Crystal & Space group & Functional & Calculated band gap [eV] \\
\hline
LiLa$_2$AgO$_2$Te$_2$ & P$\bar{4}$m2 & HSE06 & 2.59 \\
CuMn$_2$Se$_4$ & C2/m & r²SCAN & 0.00 \\
Bi$_2$TaSbO$_8$ & P2/c & HSE06 & 3.73 \\
TaMoS$_2$Se$_2$ & R3m & LDA & 0.00 \\